First-principles data

Formula & Case & Functional & Remark & Reaction enthalpy ΔH at T = 298 K [eV] \\
\hline
the reaction NiCp(NO)(g) + 1/3 Si3H8(g) → NiSi(s) + 2/3 CpH(g) + 1/6 CH2CHCCH(g) + CO(g) + NH3(g) & - & ωB97M(2) with measured sublimation enthalpies and rev-vdW-DF2's formation energy of the solid & the same calculation in ωB97M-V missed its lab check & -2.58 \\
reaction Pt(CH3)2(cod)(g) + 11 H2(g) → Pt(s) + 10 CH4(g) & cod: 1,5-cyclooctadiene & CCSD(T) with measured sublimation enthalpies & - & -9.19 \\
reaction Ni(EtCp)2(g) + 28 H2O(g) → Ni(s) + 14 CO2(g) + 37 H2(g) & - & ωB97M-V with measured sublimation enthalpies & this method missed its lab check & 11.65 \\
the reaction WF6(g) + 10 SiH3Cl(g) → WSi2(s) + 5 SiCl2(g) + 3 SiF2(g) + 15 H2(g) & - & CCSD(T) with measured sublimation enthalpies and rev-vdW-DF2's formation energy of the solid & - & 4.33 \\